First-principles data

At the r2SCAN on r2SCAN+rVV10 geometries level, a surface Rh atom (bonded to H and 9 Rh, and to C of the adsorbate; level with the adsorbate-free surface's top heavy atom; one of 2 alike) beside reacted GaEt3 (split into C2H5Ga (on Rh) and 2 × C2H5 (on Rh)) on clean Rh(111) (coverage 1.01 per nm²) (remark: other products may be lower) shows a ground-state QTAIM charge of Rh of 0.03 e, a Rh Bader charge (core-hole state, incl. hole charge) of -0.09 e and a difference between the highest and lowest initial-state Rh 3d5/2 shifts of like atoms of 0.08 eV. At the r²SCAN level, an Rh atom inserted into amorphous Hf$_{41}$Si$_{11}$N$_{48}$ (relaxed from the largest voids, mean over sites) (remark: a learned potential made the glass) shows a Rh Bader charge at the local minimum of -0.94 e, a Bader volume of Rh at rest of 21.9 Å3, a μ(Rh) at the equilibrium site of 0.0 μ_B and a nearest-neighbour distance from Rh at its equilibrium position of 2.20 Å. At the r²SCAN level, Rh substituting for Mo at the (112) coherent twin boundary in Mo (Im-3m) shows a Bader charge of Rh at the site nearest the fault plane of -0.95 e, a nearest-neighbor distance of Rh on the site nearest the fault plane of 2.739 Å, a Q$_{Bader}$(Rh), far from the fault of -0.95 e, a distance between Rh and its closest neighboring atom, far from the fault of 2.763 Å and a relaxation volume at a bulk-like site far from the fault plane of -1.6 Å3. At the r2SCAN+rVV10 level, a single Rh atom on unsupported monolayer hexagonal BN with one B vacancy at 6% equibiaxial tensile strain (where it lands) shows a QTAIM charge of Rh of 0.90 e, a Hirshfeld-partitioned spin magnetization on Rh of 0.00 μ_B, a total spin moment of the cell of 0 μ_B and a shortest Rh–N interatomic distance of 1.92 Å. According to r²SCAN, an extra Rh atom in amorphous Ta36Si14N50 (relaxed from the largest voids, mean over sites) (remark: a learned potential made the glass) has a Rh Bader charge at the local minimum of -0.47 e, a Bader volume of Rh at rest of 18.3 Å3, a μ(Rh) at the equilibrium site of 0.0 μ_B and a nearest-neighbour distance from Rh at its equilibrium position of 2.09 Å. According to r²SCAN, Rh substituting for W at the (112) coherent twin boundary in W (Im-3m) has a Bader charge of Rh at the site nearest the fault plane of -0.84 e, a nearest-neighbor distance of Rh on the site nearest the fault plane of 2.747 Å, a Q$_{Bader}$(Rh), far from the fault of -0.85 e, a distance between Rh and its closest neighboring atom, far from the fault of 2.767 Å and a relaxation volume at a bulk-like site far from the fault plane of -1.6 Å3. According to r2SCAN+rVV10, one Rh adatom on freestanding perfect 1H-MoS$_{2}$ monolayer with the in-plane lattice expanded by 2% biaxially (where it lands) has a QTAIM charge of Rh of 0.29 e, a Hirshfeld-partitioned spin magnetization on Rh of 0.69 μ_B, a total spin moment of the cell of 1 μ_B, a shortest Rh–S interatomic distance of 2.25 Å and a shortest Rh–Mo interatomic distance of 2.69 Å. At the r²SCAN level, interstitial Rh in TiSi2 (Fddd) shows a q$_{Bader}$(Rh) of -2.43 e, an atomic magnetic moment of rhodium of 0.0 μ_B, a relaxation volume of 25.6 Å3, a d$_{min}$(Rh-Si) of 2.19 Å and a d$_{min}$(Rh-Ti) of 2.61 Å. At the r2SCAN+rVV10 level, one rhodium atom on an unsupported 1H-phase WS$_{2}$ monolayer with one sulfur vacancy on the upper side (where it lands from above) shows a QTAIM charge of Rh of -0.15 e, a Hirshfeld-partitioned spin magnetization on Rh of 0.78 μ_B, a total spin moment of the cell of 1 μ_B and a shortest Rh–W interatomic distance of 2.56 Å. At the r²SCAN level, an Rh atom inserted into amorphous Ru$_{72}$B$_{28}$ (relaxed from the largest voids, mean over sites) (remark: a learned potential made the glass) shows a Rh Bader charge at the local minimum of -0.20 e, a Bader volume of Rh at rest of 13.7 Å3, a μ(Rh) at the equilibrium site of 0.0 μ_B and a nearest-neighbour distance from Rh at its equilibrium position of 2.13 Å. According to r²SCAN, vacancy-mediated migration of Rh in CuAl$_{2}$ (I4/mcm) (on Al's site, paired with a vacancy of Al) has a Bader charge of Rh in the lowest-energy configuration of -1.66 e, a magnetic moment of Rh in the lowest-energy state of 0.0 μ_B, a ΔV$_{rel}$ (ground state) of -8.4 Å3, a shortest Rh–Al interatomic distance in the most stable configuration of 2.45 Å and a shortest Rh–Cu interatomic distance in the most stable configuration of 2.73 Å. According to r2SCAN+rVV10, one Rh atom on a perfect, vacancy-free 1T-HfS$_{2}$ ML sheet (freestanding) (where it lands) has a QTAIM charge of Rh of 0.06 e, a Hirshfeld-partitioned spin magnetization on Rh of 0.67 μ_B, a total spin moment of the cell of 1 μ_B, a shortest Rh–S interatomic distance of 2.30 Å and a shortest Rh–Hf interatomic distance of 2.85 Å. According to r²SCAN, an Rh atom inserted into amorphous W$_{4}$N (relaxed from the largest voids, mean over sites) (remark: a learned potential made the glass) has a Rh Bader charge at the local minimum of -0.78 e, a Bader volume of Rh at rest of 16.0 Å3, a μ(Rh) at the equilibrium site of 0.0 μ_B and a nearest-neighbour distance from Rh at its equilibrium position of 2.26 Å. At the r²SCAN level, Rh substituting for Cu at the (111) coherent twin boundary in Cu (Fm-3m) shows a Bader charge of Rh at the site nearest the fault plane of -0.42 e, a nearest-neighbor distance of Rh on the site nearest the fault plane of 2.557 Å, a Q$_{Bader}$(Rh), far from the fault of -0.42 e, a distance between Rh and its closest neighboring atom, far from the fault of 2.556 Å and a relaxation volume at a bulk-like site far from the fault plane of 3.0 Å3. At the r²SCAN level, an Rh atom inserted into amorphous TaC (relaxed from the largest voids, mean over sites) (remark: a learned potential made the glass) shows a q$_{Bader}$(Rh) at the lowest-barrier saddle point of -0.33 e, a Bader volume of Rh at the saddle point of the lowest-barrier hop of 17.0 Å3, a magnetic moment of Rh at the saddle point of the lowest-barrier hop of 0.0 μ_B and a shortest interatomic distance to Rh at the saddle point of the minimum-barrier jump of 2.11 Å. According to r²SCAN, an Rh atom inserted into amorphous Ta$_{2}$N (relaxed from the largest voids, mean over sites) (remark: a learned potential made the glass) has a q$_{Bader}$(Rh) at the lowest-barrier saddle point of -1.21 e, a Bader volume of Rh at the saddle point of the lowest-barrier hop of 20.3 Å3, a magnetic moment of Rh at the saddle point of the lowest-barrier hop of 0.0 μ_B and a shortest interatomic distance to Rh at the saddle point of the minimum-barrier jump of 2.39 Å.